| compound | space group | case | method | remark | net spin magnetisation per cell [Bohr magnetons] | maximum atom-resolved spin moment [Bohr magnetons] |
|---|---|---|---|---|---|---|
| cubic tungsten trioxide (WO3) | Pm-3m, cubic | neutral O_{i}, 32-atom host supercell | WC | doubtful: the moment doesn't fit the electron count, so bands are partly filled on this k-mesh | 2.428 | 1.992 |